DFT results

## (101) face of alpha-cristobalite SiO2 carrying 4.9 hydroxyls per square nanometre as single silanols, C atom (in C16H36MgN4; bonded to H, N and 2 C; one of 4 alike) of reacted bis(N,N'-diisopropylacetamidinato)magnesium (turned into C16H36MgN4 (with H2 from the slab, on O)), adsorption density 0.61 nm⁻²
PBEsol ΔSCF on r²SCAN+rVV10 geometries results
remark: its lab check passed, but had no case like this; other products may be lower
binding energy Eb of the carbon 1s level with respect to the vacuum level of the surface without adsorbates (calibrated to one measured line): 291.91 eV